Simulation summary

- hexagonal ScBeSi (P63/mmc), spin-orbit: if heavy: DFT (r2SCAN) resistivity at 300 K of a square wire 8 nm wide in r2SCAN, with any correction for spin-orbit coupling 25.6 μΩ cm
- Sc2ZrN3 (Immm), spin-orbit: if heavy: DFT (r2SCAN) resistivity at 300 K of a square wire 8 nm wide in r2SCAN, with any correction for spin-orbit coupling 22.3 μΩ cm
- rhombohedral KLa3Se4 (R-3m), spin-orbit: if heavy: DFT (r2SCAN) resistivity at 300 K of a square wire 8 nm wide in r2SCAN, with any correction for spin-orbit coupling 69.3 μΩ cm
- tetragonal Sc5CS4 (I4/m): DFT (r2SCAN) resistivity at 300 K of a square wire 8 nm wide in r2SCAN, with any correction for spin-orbit coupling 32.8 μΩ cm, Drude lifetime of the electrons at 300 K in r2SCAN, with any correction for spin-orbit coupling 9.4 fs, phonon-limited resistivity at 77 K by Ziman's formula 2.69 μΩ cm, plasma energy in r2SCAN, with any correction for spin-orbit coupling 4.59 eV, rise of the phonon-limited resistivity with temperature at 300 K in r2SCAN, with any correction for spin-orbit coupling 0.398 % per K, ratio of the highest to the lowest resistivity by direction in r2SCAN, with any correction for spin-orbit coupling 1.10
- hexagonal YBeSi (P-6m2), spin-orbit: if heavy: DFT (r2SCAN) resistivity at 300 K of a square wire 8 nm wide in r2SCAN, with any correction for spin-orbit coupling 29.2 μΩ cm
- rhombohedral LiMgTi2NbC2O3 (R3m), spin-orbit: if heavy: DFT (r2SCAN) resistivity at 300 K of a square wire 8 nm wide in r2SCAN, with any correction for spin-orbit coupling 36.9 μΩ cm
- CoNiBe2 (P4/mmm): DFT (r2SCAN) resistivity at 300 K of a square wire 8 nm wide in r2SCAN, with any correction for spin-orbit coupling 16.5 μΩ cm, Drude lifetime of the electrons at 300 K in r2SCAN, with any correction for spin-orbit coupling 24.6 fs, phonon-limited resistivity at 77 K by Ziman's formula in r2SCAN, with any correction for spin-orbit coupling 0.53 μΩ cm, plasma energy in r2SCAN, with any correction for spin-orbit coupling 5.53 eV, rise of the phonon-limited resistivity with temperature at 300 K in r2SCAN, with any correction for spin-orbit coupling 0.427 % per K, ratio of the highest to the lowest resistivity by direction in r2SCAN, with any correction for spin-orbit coupling 1.20
- monoclinic K5OCl (C2/c): DFT (r2SCAN) resistivity at 300 K of a square wire 8 nm wide in r2SCAN, with any correction for spin-orbit coupling 76.3 μΩ cm, Drude lifetime of the electrons at 300 K in r2SCAN, with any correction for spin-orbit coupling 30.9 fs, phonon-limited resistivity at 77 K by Ziman's formula in r2SCAN, with any correction for spin-orbit coupling 7.03 μΩ cm, plasma energy in r2SCAN, with any correction for spin-orbit coupling 2.10 eV, rise of the phonon-limited resistivity with temperature at 300 K in r2SCAN, with any correction for spin-orbit coupling 0.350 % per K, ratio of the highest to the lowest resistivity by direction in r2SCAN, with any correction for spin-orbit coupling 5.36
- Pd4Ag3Zn (R-3m), spin-orbit: if heavy: DFT (r2SCAN) resistivity at 300 K of a square wire 8 nm wide in r2SCAN, with any correction for spin-orbit coupling 9.3 μΩ cm
- trigonal LiNi3Zn2 (P-3m1), spin-orbit: if heavy: DFT (r2SCAN) resistivity at 300 K of a square wire 8 nm wide in r2SCAN, with any correction for spin-orbit coupling 19.2 μΩ cm
- cubic Co4Be17Al3 (P-43m), spin-orbit: if heavy: DFT (r2SCAN) resistivity at 300 K of a square wire 8 nm wide in r2SCAN, with any correction for spin-orbit coupling 48.7 μΩ cm
- monoclinic Ti3Be7Si2 (C2), spin-orbit: if heavy: DFT (r2SCAN) resistivity at 300 K of a square wire 8 nm wide in r2SCAN, with any correction for spin-orbit coupling 82.6 μΩ cm
- tetragonal Pd5Cu2In2 (P4/mmm), spin-orbit: if heavy: DFT (r2SCAN) resistivity at 300 K of a square wire 8 nm wide in r2SCAN, with any correction for spin-orbit coupling 15.3 μΩ cm
- tetragonal Na2AgAl4Ge2 (I4/mmm), spin-orbit: if heavy: DFT (r2SCAN) resistivity at 300 K of a square wire 8 nm wide in r2SCAN, with any correction for spin-orbit coupling 34.8 μΩ cm
- tetragonal Ni5Ag7Zn2Al2Ge2 (P4/mmm), spin-orbit: if heavy: DFT (r2SCAN) resistivity at 300 K of a square wire 8 nm wide in r2SCAN, with any correction for spin-orbit coupling 22.2 μΩ cm
- orthorhombic Sc3ZrN4 (Cmmm), spin-orbit: if heavy: DFT (r2SCAN) resistivity at 300 K of a square wire 8 nm wide in r2SCAN, with any correction for spin-orbit coupling 25.9 μΩ cm
- rhombohedral Ti4C3N (R-3m): DFT (r2SCAN) resistivity at 300 K of a square wire 8 nm wide in r2SCAN, with any correction for spin-orbit coupling 30.3 μΩ cm, Drude lifetime of the electrons at 300 K in r2SCAN, with any correction for spin-orbit coupling 18.1 fs, phonon-limited resistivity at 77 K by Ziman's formula in r2SCAN, with any correction for spin-orbit coupling 0.58 μΩ cm, plasma energy in r2SCAN, with any correction for spin-orbit coupling 4.42 eV, rise of the phonon-limited resistivity with temperature at 300 K in r2SCAN, with any correction for spin-orbit coupling 0.522 % per K, ratio of the highest to the lowest resistivity by direction in r2SCAN, with any correction for spin-orbit coupling 1.67
- rhombohedral RuRh3In4 (R3): DFT (r2SCAN) resistivity at 300 K of a square wire 8 nm wide in r2SCAN, with any correction for spin-orbit coupling 67.4 μΩ cm, Drude lifetime of the electrons at 300 K 12.1 fs, phonon-limited resistivity at 77 K by Ziman's formula in r2SCAN, with any correction for spin-orbit coupling 10.10 μΩ cm, plasma energy in r2SCAN 2.79 eV, rise of the phonon-limited resistivity with temperature at 300 K in r2SCAN, with any correction for spin-orbit coupling 0.349 % per K, ratio of the highest to the lowest resistivity by direction in r2SCAN, with any correction for spin-orbit coupling 1.32
- tetragonal LiTi4N4 (I4/m), spin-orbit: if heavy: DFT (r2SCAN) resistivity at 300 K of a square wire 8 nm wide in r2SCAN, with any correction for spin-orbit coupling 18.4 μΩ cm
- ScTiCuAl4Si (Pmm2), spin-orbit: if heavy: DFT (r2SCAN) resistivity at 300 K of a square wire 8 nm wide in r2SCAN, with any correction for spin-orbit coupling 21.5 μΩ cm
- tetragonal Ca2GaON (P4/nmm), spin-orbit: if heavy: DFT (r2SCAN) resistivity at 300 K of a square wire 8 nm wide in r2SCAN, with any correction for spin-orbit coupling 25.6 μΩ cm
- Sc3Mg10N2 (R-3m), spin-orbit: if heavy: DFT (r2SCAN) resistivity at 300 K of a square wire 8 nm wide in r2SCAN, with any correction for spin-orbit coupling 21.2 μΩ cm, product of density and phonon-limited resistivity at 300 K 33.2 μΩ cm g/cm³
- monoclinic cobalt monogermanide: DFT (r2SCAN) resistivity at 300 K of a square wire 8 nm wide in r2SCAN, with any correction for spin-orbit coupling 9.3 μΩ cm, Drude lifetime of the electrons at 300 K in r2SCAN, with any correction for spin-orbit coupling 17.0 fs, phonon-limited resistivity at 77 K by Ziman's formula in r2SCAN, with any correction for spin-orbit coupling 2.16 μΩ cm, plasma energy in r2SCAN, with any correction for spin-orbit coupling 4.43 eV, rise of the phonon-limited resistivity with temperature at 300 K in r2SCAN, with any correction for spin-orbit coupling 0.368 % per K, ratio of the highest to the lowest resistivity by direction in r2SCAN, with any correction for spin-orbit coupling 8.22
- orthorhombic La3S4 (Cmmm), spin-orbit: if heavy: DFT (r2SCAN) resistivity at 300 K of a square wire 8 nm wide in r2SCAN, with any correction for spin-orbit coupling 62.0 μΩ cm